First-principles data

r²SCAN+rVV10 gives Rb₃NdY₂S₆ [C2/m, No. 12] a conduction-band effective mass of 0.56 m0.
r2SCAN predicts that Ca₂HfRh₄As₃ [P4̄m2, No. 115] has an average volume per atom of 18.2 Å³/atom.
r²SCAN+rVV10 predicts that PtSnS3 [Pnma] has a K0 of 40 GPa.
r2SCAN gives HfTaCN [R3m, No. 160] a formation energy of -1.24 eV per atom.